| Crystal | Symmetry | Case | Functional | Remark | Result |
|---|---|---|---|---|---|
| Pb6SnSe4Te3 | Cm | neutral Se-on-Pb antisite (site 4 of 6), 42-atom cell | SOGGA11-X | - | net spin magnetic moment per cell 2 Bohr magnetons; largest atomic spin magnetic moment 0.639 Bohr magnetons |
| InAl<sub>4</sub>P<sub>4</sub>As | R3m, No. 160 | V<sub>As</sub><sup>0</sup> defect, 40 atoms per supercell | r²SCAN | doubtful: the moment doesn't fit the electron count, so bands are partly filled on this k-mesh | net spin magnetic moment per cell 0.778 Bohr magnetons; largest atomic spin magnetic moment 0.076 Bohr magnetons |
| Ag<sub>2</sub>CdSnSSe<sub>3</sub> | Cm, No. 8 | Cr<sub>Sn</sub> defect, sublattice concentration 1/4 | r²SCAN | - | net spin magnetic moment per cell 2 Bohr magnetons; largest atomic spin magnetic moment 2.291 Bohr magnetons |
| LiH2AsOF6 | Imma | neutral H vacancy, 44-atom cell | r2SCAN+rVV10 | - | net spin magnetic moment per cell 1 Bohr magnetons |
| ScGa<sub>2</sub>Al<sub>3</sub>N<sub>6</sub> | P3m1, No. 156 | O<sub>N</sub> defect (site 4 of 6), sublattice concentration 1/18 | r2SCAN+rVV10 | - | net spin magnetic moment per cell 0.920 Bohr magnetons; largest atomic spin magnetic moment 0.102 Bohr magnetons |
| CrPtPd<sub>6</sub> | P4/mmm, No. 123 | Ga<sub>Pt</sub> defect, sublattice concentration 1/4 | rev-vdW-DF2 | doubtful | net spin magnetic moment per cell 9.754 Bohr magnetons |
| SrCa2WN4 | Pmn21 | Ag substituting for Sr, 1 in 4 | r2SCAN+D3(BJ) | - | net spin magnetic moment per cell 1 Bohr magnetons; largest atomic spin magnetic moment 0.215 Bohr magnetons |
| HgCoC<sub>4</sub>N<sub>4</sub>S<sub>4</sub> | C2, No. 5 | H<sub>i</sub><sup>0</sup> defect, 28 atoms per supercell | r2SCAN+rVV10 | doubtful: it relaxed to a cell whose proportions differ from the given one's by over 8% | net spin magnetic moment per cell 5 Bohr magnetons; largest atomic spin magnetic moment 2.473 Bohr magnetons |
| CoC4N2H4Cl2 | - | neutral C vacancy in a sheet, 26-atom cell | r²SCAN | - | net spin magnetic moment per cell 6 Bohr magnetons; largest atomic spin magnetic moment 2.619 Bohr magnetons |
| γ-GaSe | R3m | Li substituting for Se (site 2 of 2), 1 in 14 | rVV10 | doubtful | net spin magnetic moment per cell 0.322 Bohr magnetons; largest atomic spin magnetic moment 0.024 Bohr magnetons |
| zircon-type ScVO4 | I41/amd | Na substituting for V, 1 in 8 | r²SCAN | - | net spin magnetic moment per cell 4 Bohr magnetons; largest atomic spin magnetic moment 0.732 Bohr magnetons |
| silica | P1, No. 1 | Br<sub>O</sub> defect (site 3 of 8), sublattice concentration 1/32 | LDA | - | net spin magnetic moment per cell 1 Bohr magnetons; largest atomic spin magnetic moment 0.270 Bohr magnetons |
| CaFeGaO<sub>4</sub> | Cmcm, No. 63 | Co<sub>Fe</sub> defect, sublattice concentration 1/6 | PBEsol+U | - | net spin magnetic moment per cell 1 Bohr magnetons; largest atomic spin magnetic moment 4.131 Bohr magnetons |
| 4H-zinc sulphide | P6<sub>3</sub>mc, No. 186 | C<sub>S</sub> defect (site 1 of 2), sublattice concentration 1/16 | PBEsol | doubtful | net spin magnetic moment per cell 0.177 Bohr magnetons; largest atomic spin magnetic moment 0.054 Bohr magnetons |
| CrAl<sub>7</sub> | Fm-3m, No. 225 | Cr<sub>Al</sub><sup>0</sup> defect (next to 12 Al), 32 atoms per supercell | r²SCAN | doubtful | net spin magnetic moment per cell 16.08 Bohr magnetons |
| Li<sub>2</sub>H<sub>6</sub>PtO<sub>6</sub> | P-3, No. 147 | Pb<sub>Li</sub> defect, sublattice concentration 1/6 | LDA | doubtful: the moment doesn't fit the electron count, so bands are partly filled on this k-mesh | net spin magnetic moment per cell 0.539 Bohr magnetons; largest atomic spin magnetic moment 0.092 Bohr magnetons |
| delafossite silver indium oxide | - | Cr<sub>Ag</sub> defect, 7.69% Cr doping | r²SCAN | doubtful: the moment doesn't fit the electron count, so bands are partly filled on this k-mesh | net spin magnetic moment per cell 4.75 Bohr magnetons; largest atomic spin magnetic moment 3.419 Bohr magnetons |
| GaAl<sub>5</sub>As<sub>3</sub>Sb<sub>3</sub> | P3m1, No. 156 | S<sub>As</sub> defect (next to 1 Al and 3 Ga), sublattice concentration 1/12 | PBE0 | doubtful: the k-mesh, or the interpolation on it, may be too coarse | net spin magnetic moment per cell 0.000 Bohr magnetons; largest atomic spin magnetic moment 0.037 Bohr magnetons |
| NaSrBO3 | P21/c | neutral Na vacancy, 48-atom cell | PBEsol | - | net spin magnetic moment per cell 0.999 Bohr magnetons; largest atomic spin magnetic moment 0.049 Bohr magnetons |
| B-vanadium(V) oxide | - | Se<sub>V</sub> defect, sublattice concentration 1/8 | r2SCAN-L | - | net spin magnetic moment per cell 1 Bohr magnetons; largest atomic spin magnetic moment 0.173 Bohr magnetons |
| MnFeBr<sub>4</sub> | R-3m, No. 166 | S<sub>Br</sub> defect (next to 3 Mn), sublattice concentration 1/16 | r2SCAN+rVV10 | - | net spin magnetic moment per cell 35.39 Bohr magnetons; largest atomic spin magnetic moment 4.580 Bohr magnetons |
| Ag<sub>2</sub>ZnSiTe<sub>4</sub> | I-4, No. 82 | Sb<sub>Si</sub> defect, 12.5% Sb doping | DD-r2SCANH | - | net spin magnetic moment per cell 1 Bohr magnetons; largest atomic spin magnetic moment 0.121 Bohr magnetons |
| orthorhombic copper germanate | Pmma, No. 51 | Sb<sub>Cu</sub> defect, sublattice concentration 1/8 | r2SCAN+D3(BJ) | not the ground state | net spin magnetic moment per cell 6 Bohr magnetons; largest atomic spin magnetic moment 0.721 Bohr magnetons |
| α-copper(II) orthovanadate | P-1, No. 2 | Cr<sub>Cu</sub> defect (4-fold site), sublattice concentration 1/6 | r²SCAN | doubtful: the moment doesn't fit the electron count, so bands are partly filled on this k-mesh | net spin magnetic moment per cell 8.755 Bohr magnetons; largest atomic spin magnetic moment 3.072 Bohr magnetons |
| YSeO<sub>3</sub>F | P2<sub>1</sub>/c, No. 14 | Ga<sub>Se</sub> defect, sublattice concentration 1/4 | optB86b-vdW | - | net spin magnetic moment per cell 0.999 Bohr magnetons; largest atomic spin magnetic moment 0.211 Bohr magnetons |
| y-yttrium pyrosilicate | - | Ga<sub>Si</sub> defect (site 1 of 2), sublattice concentration 1/8 | PBEsol | - | net spin magnetic moment per cell 1 Bohr magnetons; largest atomic spin magnetic moment 0.108 Bohr magnetons |
| Li<sub>2</sub>MnF<sub>5</sub> | C2/c, No. 15 | V<sub>Li</sub><sup>0</sup> defect, 32 atoms per supercell | PBEsol | - | net spin magnetic moment per cell 1 Bohr magnetons; largest atomic spin magnetic moment 3.272 Bohr magnetons |
| yttrium zirconate | C2/m, No. 12 | N<sub>O</sub> defect (4-fold site), sublattice concentration 1/21 | LDA | - | net spin magnetic moment per cell 1 Bohr magnetons; largest atomic spin magnetic moment 0.785 Bohr magnetons |
| Na<sub>6</sub>P<sub>2</sub>SbSe<sub>7</sub> | Cm, No. 8 | intermediate pair | PBEsol | - | net spin magnetic moment per cell 2 Bohr magnetons; largest atomic spin magnetic moment 0.259 Bohr magnetons; defect pairing energy (negative when pairing is favourable) -0.095 eV |
| Ti<sub>2</sub>Pd<sub>2</sub>InSb | Fdd2, No. 43 | V<sub>Ti</sub><sup>0</sup> defect, 24 atoms per supercell | HISS | doubtful | net spin magnetic moment per cell 4 Bohr magnetons; largest atomic spin magnetic moment 1.110 Bohr magnetons |
| Hf<sub>2</sub>FePtSb<sub>2</sub> | I-42d, No. 122 | Hf<sub>Fe</sub><sup>0</sup> defect, 24 atoms per supercell | PBEsol | doubtful: the moment doesn't fit the electron count, so bands are partly filled on this k-mesh | net spin magnetic moment per cell 3.463 Bohr magnetons; largest atomic spin magnetic moment 0.706 Bohr magnetons |
| InAl<sub>4</sub>PAs<sub>4</sub> | R3m, No. 160 | Ge<sub>As</sub> defect (site 3 of 4), sublattice concentration 1/16 | r²SCAN | doubtful: the moment doesn't fit the electron count, so bands are partly filled on this k-mesh | net spin magnetic moment per cell 0.556 Bohr magnetons; largest atomic spin magnetic moment 0.092 Bohr magnetons |